Computed values

r2SCAN meta-GGA gives the Mössbauer signal from 121Sb nuclei in Li2AuSb (No. 216) a Sb IS vs. InSb of 1.04 mm/s and a nuclear quadrupole coupling constant of antimony of 0.00 mm/s. r2SCAN meta-GGA gives YPtSn2 (No. 63) an electron occupation of the 4d subshell per yttrium atom of 2.0, an Y 4d-band center vs. EF (occupied states) of -2.42 eV, an electron occupation of the 5d subshell per platinum atom of 9.1, a Pt 5d-band center vs. EF (occupied states) of -3.97 eV, an electron occupation of the 5s subshell per tin atom of 1.3 and a Sn 5s-band center vs. EF (occupied states) of -8.27 eV. r2SCAN meta-GGA predicts that YAuSnS3 (No. 63) has a volume of 24.4 Å^3/atom. r2SCAN+rVV10 gives Sb2SeBr (R-3m) an electron density-of-states effective mass of 0.22 m_0, an effective density of states at the conduction band edge at 300 K of 2.6e+18 cm⁻³, an energy of the next conduction band above the lowest one of 0.41 eV, a hole eff. mass of 0.40 m_0, a hole density-of-states effective mass of 1.2 m_0 and a 300 K effective density of valence-band states NV of 3.2e+19 cm⁻³. r2SCAN meta-GGA predicts that Tl2Cu2S3 (Pnma) has a Bader volume averaged over Tl sites of 26.9 Å3, a Bader volume averaged over Cu sites of 13.4 Å3 and a Bader volume averaged over S sites of 24.8 Å3. r2SCAN meta-GGA predicts that Na6OSe2 (No. 164) has a ΔHf of -1.25 eV atom⁻¹. r2SCAN meta-GGA gives Gd2NF3 (No. 12) an effective mass of electrons of 16.00 m_0. r2SCAN meta-GGA predicts that VW6Mo (No. 65) has a Vzz at the V nucleus of 0.15 ×10²¹ V/m², a ηQ(V) of 0.01, an abs(CQ) for V of 0.188 MHz, a frequency of the uppermost V NQR line of 0.040 MHz, a Vzz at the Mo nucleus of -0.27 ×10²¹ V/m² and a ηQ(Mo) of 0.40. r2SCAN meta-GGA gives the Mössbauer signal from 193Ir nuclei in Ca2PtIrO6 (No. 12) an Ir isomer shift δ (vs. Ir metal) of -0.71 mm/s. r2SCAN shifted to the HSE06 gap predicts that Na3B3O4(OH)4 (No. 9) has a refractive index n for 589 nm light polarised at 10° to the c axis of 1.50, a b-axis refractive index at 589 nm of 1.53 and a refractive index at 589 nm nearly parallel to a* of 1.53. r2SCAN+U gives BaInCrF6 (No. 156) a theoretical smallest valence-to-conduction band separation at the same k-point of 3.11 eV. r2SCAN+rVV10 gives RbCu2I2Br (No. 11) a Vzz at the Rb nucleus of 1.52 ×10²¹ V/m², a ηQ(Rb) of 0.02, an abs(CQ) for Rb of 4.90 MHz, a frequency of the uppermost Rb NQR line of 2.45 MHz, a Vzz at the Cu nucleus of -1.65 ×10²¹ V/m² and a ηQ(Cu) of 0.32. r2SCAN meta-GGA predicts that Ag2Zn(CO3)2 (C2/m) has an effective mass of electrons of 0.54 m_0. r2SCAN meta-GGA predicts that Ni4CuGa3 (P4/mmm) has a 3d-projected local density of states at the Fermi level per eV per nickel atom of 0.75, a 3d-projected local density of states at the Fermi level per eV per copper atom of 0.14, a 4s-projected local density of states at the Fermi level per eV per gallium atom of 0.034 and a 4p-projected local density of states at the Fermi level per eV per gallium atom of 0.33. r2SCAN meta-GGA predicts that CaLa3Ir (No. 2) has a K0 of 20 GPa. r2SCAN+SOC predicts that Ni2Pd5Au2 (P-1) has a magnetocrystalline anisotropy constant of 0.40 MJ/m³, a magnetocrystalline energy of 0.17 meV per magnetic atom, an anisotropy field Ba of 3.8 T, a magnetic hardness parameter of 2.66, a theoretical maximum energy product of 14 kJ/m³ and a spin magnetisation of 0.27 T.